DFT results

one absorbed water molecule (undissociated or split into a hydroxyl pair) in amorphous InGaZnO4 at a reduced mass density of 5.53 g/cm³, at a site beside a void where it rests at charge 0 as two hydroxyls, with O bonded to Ga at 1.97 Å, Zn at 2.01 Å, and O bonded to Ga at 1.90 Å, Ga at 1.91 Å by HISS (remark: a learned potential made the glass; not checked against measurements, and a related check on crystals missed; one site in one model; includes a lasting rearrangement of the glass) => energy as two hydroxyls less that as the whole molecule -0.22 eV